Ba2AuGa7 (P-4m2) / r²SCAN / Fermi-level density of states g(E_F) in the presence of SOC: 0.35 per eV per atom
Mg4Pd5Ga (P4/mmm, #123) / r²SCAN / perceptual lightness L*: 83 / CIE a*: 1 / color parameter b*: 15 / C*: 15
Ag4Zn (Immm, #71) / r²SCAN / partial DOS of Ag 4d states at E_F per eV and Ag atom: 0.038 / partial DOS of Zn 3d states at E_F per eV and Zn atom: 0.005
Zr2CoNi6 (C2/m, #12) / r²SCAN / electric field gradient (EFG) V_zz at zirconium nuclei: 4.18 ×10²¹ V/m² / electric field gradient asymmetry η at the zirconium nucleus: 0.06 / modulus of the zirconium nuclear quadrupole coupling e²Qq/h: 17.8 MHz / maximum zirconium nuclear quadrupole resonance (NQR) frequency: 5.34 MHz / electric field gradient (EFG) V_zz at cobalt nuclei: 0.52 ×10²¹ V/m² / electric field gradient asymmetry η at the cobalt nucleus: 0.32
Rh3Zn3Sb (R-3m) / r²SCAN / elastic constant C11: 270 GPa / elastic constant C12: 134 GPa / elastic constant C13: 95.8 GPa / elastic constant C33: 246 GPa / elastic constant C44: 44.4 GPa / elastic constant C14: 30.1 GPa
dicesium potassium hexacyanoferrate(III) (P21/c, #14) / r²SCAN / magnetic Curie temperature: 0.25 K / T_MF: 0.33 K / θ_CW: 0.33 K / magnon bandwidth W: 0.26 meV / spin-wave stiffness coefficient: 1.7 meV Å² / exchange stiffness constant: 0.00 pJ/m
Pd4PtZn5 (P4/mmm) / r²SCAN / calculated band gap: 0.00 eV
V2C (Pnma) / r²SCAN / density of states at the Fermi energy: 0.27 per eV per atom
HgZnTe2 (Pna21, #33) / r2SCAN shifted to the HSE06 gap with spin–orbit coupling / refractive index in the long-wavelength limit: 3.05 / high-frequency dielectric constant: 9.33 / refractive index at 589 nm: 3.35 / optical birefringence (λ → ∞): 0.043 / optical anisotropy Δn (589 nm): 0.066 / optical absorption edge at 1 μm⁻¹ (direct transitions only): 0.83 eV
C13H12CrO5 (P-1, #2) / r2SCAN+rVV10 / 2p orbital population per O atom (occupied states): 4.5 / occupied O 2p band centre relative to the VBM: -5.41 eV
WRuB (Pnma, #62) / r²SCAN / average atomic basin volume of tungsten from Bader analysis: 13.3 Å^3 / average atomic basin volume of ruthenium from Bader analysis: 13.9 Å^3 / average atomic basin volume of boron from Bader analysis: 7.8 Å^3
Sc3Ru2Au (P4/mmm, #123) / r²SCAN / elastic constant C11: 251 GPa / elastic constant C12: 88.8 GPa / elastic constant C13: 88.1 GPa / elastic constant C33: 222 GPa / elastic constant C44: 52.5 GPa / elastic constant C66: 55.6 GPa